[rVV10] ordered ZrS0.5Se1.5 (space group Pmm2, no. 25): formation energy = -1.24 eV/atom
[HSE06] RbK2Cu3Sb2 (rubidium potassium copper antimonide) (space group R-3m, no. 166): formation energy = -0.34 eV/atom